First-principles data

CdZnS2 [Pmn21] by HSE06 => calculated direct gap E_g^dir 2.58 eV, calculated energy gap including spin-orbit interaction 2.58 eV
Ca4Bi2O9 [P21/c] by HSE06 => calculated direct gap E_g^dir 2.52 eV, calculated energy gap including spin-orbit interaction 2.51 eV, calculated SOC-corrected minimum direct gap 2.55 eV
CrOsO4 [Cmmm] by HSE06 => calculated direct gap E_g^dir 0.76 eV
orthorhombic YPS [Pnma, no. 62] by HSE06 => calculated direct gap E_g^dir 0.85 eV, calculated energy gap including spin-orbit interaction 0.32 eV, calculated SOC-corrected minimum direct gap 0.85 eV